DFT results

We ran r2SCAN+rVV10 on a free-standing HfO2 slab (parent phase: polar orthorhombic Pca21, orientation: (001), cation layers: 6) (polar axis c, with 1 × (3 O replaced by 2 N) on each face per 26 Å² cell, faces named by its polarization as cut) (remark: not checked against measurements; the film left that phase as it relaxed, and what it became depends on the search) and found that its surface excess stress per side of the slab, parallel to the 5.01 Å cell axis (negative if compressive) is -4.44 N/m, its half the slab's total excess 2D stress perpendicular to the 5.01 Å lattice vector (tensile positive) is 0.59 N/m and its magnitude of the excess shear stress per face along the 5.01 Å cell edge is 0.88 N/m.